Within DFT (PBE), Tl₁₂NFBr₈ [#83] is found to have a ΔE_f of -0.73 eV/atom. FeTeO₄ [#65] was studied in r2SCAN meta-GGA (remark: not the ground state; doubtful: it includes the strain energy of another functional's geometry), where its ΔE_f equals -1.19 eV/atom. Sc₂Ga [#194] was studied in DFT-LDA (remark: doubtful: it includes the strain energy of another functional's geometry), where its ΔE_f equals -0.53 eV/atom. CoNiCuAl₃ [#6] was studied in DFT (PBEsol), where its ΔE_f equals -0.51 eV/atom. half-Heusler TbNiSb [F-43m] was studied in MACE-MPA-0 (machine-learned potential), where its ΔE_f equals -0.91 eV/atom. Within SevenNet-l3i5 (machine-learned potential), PbZnS₂ [#166] is found to have a ΔE_f of -0.47 eV/atom. WSTe [#187] was studied in r2SCAN meta-GGA (remark: doubtful: it includes the strain energy of another functional's geometry), where its ΔE_f equals -0.39 eV/atom. SbInSe₂Te [#160] was studied in PBE+D3 (remark: doubtful: it includes the strain energy of another functional's geometry), where its ΔE_f equals -0.30 eV/atom. Within DFT (PBEsol), Na2Ta2P3Cl3 [Amm2] is found to have a ΔE_f of -0.58 eV/atom. Within DFT (PBE), InGa₃SbAs₃ [#25] is found to have a ΔE_f of -0.24 eV/atom. Within DFT-LDA, MgZnSe₂ [#186] is found to have a ΔE_f of -0.93 eV/atom. Within DFT-LDA, NiAuSn₈ [#21] (remark: doubtful: it includes the strain energy of another functional's geometry) is found to have a ΔE_f of -0.14 eV/atom. Within DFT (PBEsol), CoIrNiAl [#47] is found to have a ΔE_f of -0.34 eV/atom. When MgSiO3 (P21/c) is measured, the formation enthalpy is -3083.2 kJ/mol for Mg2Si2O6 (clinoenstatite, 298 K). low clinoenstatite MgSiO₃ was studied in DFT (PBE) (remark: doubtful: it includes the strain energy of another functional's geometry), where its ΔE_f equals -2.82 eV/atom. SnSeTe [#186] was studied in r2SCAN meta-GGA (remark: doubtful: it includes the strain energy of another functional's geometry), where its ΔE_f equals -0.05 eV/atom. Within DFT (PBEsol), GeV₃C₃Sn [#25] is found to have a ΔE_f of 0.49 eV/atom. Within DFT (PBEsol), Mg₃ZnSe₄ [#187] is found to have a ΔE_f of -1.00 eV/atom. Within optB88-vdW, BiSb₅Te₆ [#156] (remark: doubtful: it includes the strain energy of another functional's geometry) is found to have a ΔE_f of -0.10 eV/atom. RuCoSi4 [P4/mmm] was studied in MACE-MPA-0 (machine-learned potential), where its ΔE_f equals -0.38 eV/atom. CdPbS₂ [#59] was studied in DFT-LDA, where its ΔE_f equals -0.67 eV/atom. Ge₂Ti₂Te₅ [#164] was studied in rev-vdW-DF2, where its ΔE_f equals -0.35 eV/atom. Within DFT-LDA, Mo₂Re₂SSe₇ [#156] (remark: doubtful: it includes the strain energy of another functional's geometry) is found to have a ΔE_f of -0.46 eV/atom. Within revPBE, SrPbAsBr [#25] (remark: doubtful: it includes the strain energy of another functional's geometry) is found to have a ΔE_f of -0.85 eV/atom. Within DFT-LDA, AuCuSn₂ [#187] (remark: doubtful: it includes the strain energy of another functional's geometry) is found to have a ΔE_f of -0.11 eV/atom.